According to G0W0@ωB97X-D3(BJ)//ωB97X-D3(BJ), gaseous GaI2 (name: gallium diiodide) (remark: not checked against measurements) has a binding energy of occupied level 7 counted down from the HOMO, degenerate levels counted once of 11.5 eV, a binding energy of occupied level 8 counted down from the HOMO, degenerate levels counted once of 13.7 eV, a binding energy of occupied level 9 counted down from the HOMO, degenerate levels counted once of 14.4 eV, a binding energy of occupied level 10 counted down from the HOMO, degenerate levels counted once of 21.1 eV, a binding energy of occupied level 11 counted down from the HOMO, degenerate levels counted once of 21.5 eV and a binding energy of occupied level 12 counted down from the HOMO, degenerate levels counted once of 27.3 eV.
According to PBEsol, hcp Hf (20-25)[1-210] symmetric tilt grain boundary (remark: not checked against measurements; a lower structure may exist) has a work of separation of 3.52 J/m2.
According to binary-encounter-Bethe (BEB) theory on Hartree-Fock orbitals with an ωB97M-V threshold, gaseous Zn(Me-amd)2 (name: bis(N,N'-dimethylacetamidinato)zinc) (remark: this method missed its lab check) has a σ_max (total electron-impact ionization) of 31.3 Å².
At the HISS level, substitutional W on an Ga site with added H near the amorphous HfO2/amorphous InGaZnO4 interface (1.4 Å deep in a-InGaZnO4, measured from interface 1) (remark: one site in one model; shallow levels aren't counted; includes a wider rearrangement of the stack) shows a charge state stable throughout the band gap of amorphous InGaZnO4 of 4 e.
At the PBEsol ΔSCF on r2SCAN+rVV10 geometries level, a C atom (in C8H25N4Sn; bonded to 3 H and N; C-N 1.45 Å; one of 6 alike) of reacted Sn(NMe2)4 (turned into C8H25N4Sn (with H from the slab, on Hf and O)) on hydroxylated (-111) surface of monoclinic HfO2 (2.3 terminal OH/nm², 2.3 bridging OH/nm², 2.3 H2O/nm²) (θ = 0.76 nm⁻²) (remark: its lab check passed, but had no case like this; other products may be lower) shows a C 1s core ionization energy (relative to the vacuum level of the surface with no adsorbate, calibrated using one experimental peak) of 290.16 eV.
According to LAK on r2SCAN geometries, an O atom (bonded to 1 In, 1 Ga and 2 Zn at 1.94 to 2.27 Å) in amorphous mixed oxide of indium, gallium and zinc in the atomic proportions 2:3:1 (pristine, quenched model 6) (remark: such values missed their lab check; a learned potential made the glass; the sign means little, as η is near 1) has a ¹⁷O quadrupole coupling constant (C_Q) of -1.77 MHz.
According to HSE06 at r2SCAN's lattice, Si incorporated on the In sublattice in CuAu-I ordered InGaAs2 (P-4m2) (In and Ga in alternate (001) planes (the real alloy is mostly random), charge +1, D2d symmetry, local vibrational mode: the highest of 2) has a vibrational wavenumber in the harmonic approximation using a cell with 64 sites and a single k point of 368 cm⁻¹.
At the HSE06 on r2SCAN geometries level, an O atom (bonded to 1 In and 2 Ga; 3.02 Å from the defect) at an O vacancy (charge 0; the missing O was bonded to 3 In and 1 Zn; nearest metals In at 1.8 Å, Zn at 2.1 Å, In at 2.3 Å, In at 2.3 Å and Ga at 3.3 Å) in amorphous mixed oxide of indium, gallium and zinc in the atomic proportions 2:1:1 (remark: such values missed their lab check; a learned potential made the glass; the sign means little, as η is near 1) shows a ¹⁷O quadrupole coupling constant (C_Q) of -5.13 MHz.